compound; space group; case; theory; ²⁷Al quadrupolar coupling constant [MHz]; electric field gradient asymmetry parameter; Voronoi spin population of the atom [electrons]; s-projected spin magnetization within the atom's PAW sphere [electrons]; d-orbital spin population in the atom's PAW sphere [electrons]
wurtzite AlN; P63mc; Cd on Al's site, charge +1, spin 1, about C1 symmetry, nucleus: Al with 4 N at 1.88 to 1.89 Å, 3.81 Å from the atom with the most spin; HSE06 hybrid DFT; -2.92; 0.60; 0.002; -0.002; 0.005